With r2SCAN, we obtain for a neutral tellurium vacancy (V_Te) (next to 4 Bi and 2 In) in Bi3InTe4 in #139 (40-atom host supercell) (remark: doubtful) a DOS near E_F (about ±0.4 eV) of 0.393 states/eV per atom.
Calculations on a titanium-on-niobium substitution (Ti_Nb) in Mo5Nb3 in #229 (sublattice concentration 1/12) with HSEsol yield a DOS near E_F (about ±0.4 eV) of 0.481 states/eV per atom.
Calculations on Al3FeTi3Si2 in #189 with PBEsol yield a DOS near E_F (about ±0.4 eV) of 0.756 states/eV per atom, a Voigt–Reuss–Hill shear modulus of 81.88 GPa, an E_VRH of 205.4 GPa, a second-order elastic constant C11 of 232.1 GPa, a second-order elastic constant C12 of 95.02 GPa and a second-order elastic constant C13 of 96.82 GPa.
Calculations on a gallium-on-aluminum substitution (Ga_Al) (site 6 of 7) in Al11ZnTi4 in #99 (2.27% Ga substitution) with MS1 yield a DOS near E_F (about ±0.4 eV) of 0.341 states/eV per atom.